Simulation summary

PET-OMAD-S (machine-learned potential) run on W in Im-3m, (111) surface, 6.4 Å film finished: surface energy = 3.8 J/m2; vs measured: W (Im-3m): mean surface energy = 2.8 J/m² (solid-vapor surface)
MACE-MPA-0 (machine-learned potential) run on hafnium titanate (HfTiO4) in P-421m, (100)-oriented surface, film thickness 9.5 Å finished: surface energy = 0.8 J/m2
rev-vdW-DF2 run on CsCl-type RhY(110) surface, film thickness 4.8 Å (remark: doubtful: it includes the strain energy of another functional's geometry) finished: surface energy = 1.4 J/m2
MACE-MPA-0 (machine-learned potential) run on Hg3Zn2Se2Te3 in R3m, (11-20) surface, 8.9 Å film finished: surface energy = 0.1 J/m2
r²SCAN run on Mo2As2O(0001) surface in R-3m, film thickness 18.9 Å (remark: doubtful: it includes the strain energy of another functional's geometry) finished: surface energy = 0.5 J/m2
rigid-ion Morse (force field) run on stannic oxide (SnO2) in I4/m, (100)-oriented surface, film thickness 5.4 Å finished: surface energy = 1.3 J/m2
PET-OMat-S (machine-learned potential) run on NiCoB2(100) surface in P21/m, film thickness 3.7 Å finished: surface energy = 2.3 J/m2
PET-OMat-S (machine-learned potential) run on Cu2Sb-type diiron arsenide(100) surface, film thickness 7.3 Å finished: surface energy = 1.3 J/m2
PBE+D3(BJ) run on Li2ClBr(110) surface in P4/mmm, film thickness 10.7 Å finished: surface energy = 0.3 J/m2
PBEsol+D3 run on GaAlPAs(010) surface in Pmc21, film thickness 20.4 Å (remark: doubtful: it includes the strain energy of another functional's geometry) finished: surface energy = 0.8 J/m2
PBEsol run on bismite (bismuth trioxide), (010)-oriented surface, film thickness 4.0 Å finished: surface energy = 0.3 J/m2
LDA run on IrBa2O4(001) surface in I4/mmm, film thickness 6.5 Å finished: surface energy = 0.6 J/m2
PBEsol run on W2Si3Ge in Amm2, (010) surface, 6.9 Å film finished: surface energy = 2.3 J/m2
PBE+D3(BJ) run on rutile ZnF2 in P42/mnm, (110) surface, 6.8 Å film (remark: doubtful: it includes the strain energy of another functional's geometry) finished: surface energy = 0.5 J/m2
PET-OMat-S (machine-learned potential) run on NiCo(11-20) surface in R-3m, film thickness 7.3 Å finished: surface energy = 2.5 J/m2
PBEsol run on AlGa4As5(100) surface in I-4, film thickness 13.6 Å (remark: doubtful: it includes the strain energy of another functional's geometry) finished: surface energy = 1.0 J/m2
PBE run on Cu4Pt(001) surface in Immm, film thickness 6.6 Å finished: surface energy = 1.6 J/m2
PBE+D3(BJ) run on Al2In(10-10) surface in P-3m1, film thickness 13.3 Å (remark: doubtful: it includes the strain energy of another functional's geometry) finished: surface energy = 0.6 J/m2
WC run on SnMnGe(100) surface in P4/nmm, film thickness 4.3 Å (remark: not the ground state; doubtful: it includes the strain energy of another functional's geometry) finished: surface energy = 1.0 J/m2
PET-MAD-S 1.6 (machine-learned potential) run on MoZrN2(11-20) surface in P-6m2, film thickness 7.3 Å finished: surface energy = 2.4 J/m2
PET-MAD-S 1.6+D3(BJ) (machine-learned potential) run on Al2CS(11-20) surface in R3m, film thickness 5.2 Å finished: surface energy = 1.6 J/m2
r²SCAN run on B2AsSb(11-20) surface in R3m, film thickness 8.9 Å (remark: doubtful: it includes the strain energy of another functional's geometry) finished: surface energy = 1.3 J/m2
PBE+D3(BJ) run on beta-brass (CuZn) in Pm-3m, (110) surface, 10.3 Å film (remark: doubtful: it includes the strain energy of another functional's geometry) finished: surface energy = 1.8 J/m2
r2SCAN+D3(BJ) run on magnesium germanium nitride (MgGeN2) in R3m, (11-20)-oriented surface, film thickness 8.0 Å (remark: doubtful: it includes the strain energy of another functional's geometry) finished: surface energy = 1.6 J/m2